Compound; System; Functional; Remark; Core-level Hf 4f7/2 binding energy (from the vacuum level of the adsorbate-free surface, calibrated to one measured line) [eV]
hydroxylated monoclinic HfO2(-111), with 2.3 terminal OH, 2.3 bridging OH and 2.3 H2O per nm²; "surface Hf atom (bonded to 6 O, and to Br of the adsorbate; 1.9 Å below the adsorbate-free surface's top heavy atom) beside reacted HBr (split into Br (on Hf) and H (on O)), coverage 0.76 per nm²"; r2SCAN ΔSCF on r2SCAN+rVV10 geometries; "its lab check passed, but had no case like this; its calibration, in a metal, may not carry over; other products may be lower; less sure for a transition metal in a compound"; 21.02